Calculated properties

Within MEAM (force field), L12 PdCu3 (Pm-3m) is found to have a lowest optical phonon at the zone centre (negative if imaginary) of 124.8 cm⁻¹.
AgAu5Sn2 (I4/mmm) was studied in DFT (PBEsol), where its bulk modulus equals 123 GPa.